According to r2SCAN+rVV10, Bi2O3(010) deposited on AlN(11-20) has a work of separation W_sep of 1.25 J m⁻², a shortest nearest-neighbour distance across the interface of 1.77 Å and a dipole-induced potential shift at the interface of -0.723 eV.

At the r2SCAN+rVV10 level, YB2(11-20) deposited on hexagonal Co(10-11) shows a work of separation W_sep of 3.27 J m⁻², a shortest nearest-neighbour distance across the interface of 1.98 Å and a ΔΦ (YB2 relative to Co) of -1.70 eV.

At the r2SCAN+rVV10 level, Im-3m W(110) on Cmcm ScGe2(010) shows a work of separation W_sep of 4.62 J m⁻², a shortest nearest-neighbour distance across the interface of 2.53 Å and a ΔΦ (W relative to ScGe2) of -0.225 eV.

At the r2SCAN+rVV10 level, Pmmn Cu3Al(100) on Pnma NiSi(001) shows a work of separation W_sep of 2.89 J m⁻², a shortest nearest-neighbour distance across the interface of 2.23 Å and a ΔΦ (Cu3Al relative to NiSi) of 0.336 eV.